DFT results

With PET-OMat-S (machine-learned potential), we obtain for Pt2CuAl3 in No. 164 a C44 of 32.09 GPa, a Poisson's ratio from the Hill-averaged bulk and shear moduli of 0.392, a polycrystalline longitudinal elastic wave velocity vl of 4.365 km s⁻¹, a polycrystalline shear wave velocity of 1.841 km s⁻¹ and an elastic Debye temperature θD of 255.2 K.

With r²SCAN+rVV10, we obtain for MgGa2S3Se in P1 a mh* (harmonic average over directions) of 0.660 m_0.

With PBEsol+D3(BJ), we obtain for HgCd3S3Se in No. 160 a calculated band-gap energy of 0.23 eV.

With PBEsol+DMFT, we obtain for marcasite-type ruthenium diantimonide in No. 58 a largest persistent d-electron local moment in the paramagnet of 0.000 μ_B and a largest instantaneous d-shell moment m_inst of 1.409 μ_B.

Calculations on MnInGaTe4 in No. 82 with TASK (remark: not the ground state) yield an electron effective mass m* of 0.59 m_0.

With DFT (r2SCAN), we obtain for Ca2SeTe in No. 123 (remark: without LO-TO splitting) a highest optical phonon frequency at Γ of 212 cm^-1.

With DFT (r2SCAN), we obtain for Y4Rh4PbSi3 in No. 107 a formation enthalpy of -0.93 eV atom⁻¹.

With MACE-MPA-0+D3(BJ) (machine-learned potential), we obtain for Ba3TiSe5 in No. 140 a volume per atom of 30.0 A^3/atom.